Simulation summary

* Ag3AlGa2O6 (space group C2/m), +1% [001] uniaxial strain: GW (G0W0 from PBEsol) calculated band gap Eg 2.1 eV
* zinc-blende GaSb (space group F-43m), at 2 GPa: WC calculated band gap Eg 0.2 eV [lab value: GaSb (zincblende, F-43m) at ambient pressure: band gap 0.67 eV (300 K)]
* CdHg3SeTe3 (space group R3m): DFT-HSE06 calculated band gap Eg 0.2 eV
* Fe2NiSi (space group F-43m): r²SCAN-L calculated band gap Eg 0.0 eV